Simulation summary

At the r2SCAN+rVV10 level, the reaction SiHCl3 → SiHCl2* + Cl* on Si(100)-p(2×2) (bare surface, buckled dimers) (1.18 nm² cell) shows a length of the new Si-Si bond in the product of 2.33 Å and a length of the new Cl-Si bond in the product of 2.08 Å.